First-principles data

- Sr2HfS4 (Pbam), (100) surface, 14.6 Å film: r²SCAN+SOC (remark: doubtful: it includes the strain energy of another functional's geometry) E_surf 0.90 J/m2
- CaSrNF (11-20) surface (R3m), 7.2-Å-thick slab: PET-MAD-S 1.6 (machine-learned potential) E_surf 1.07 J/m2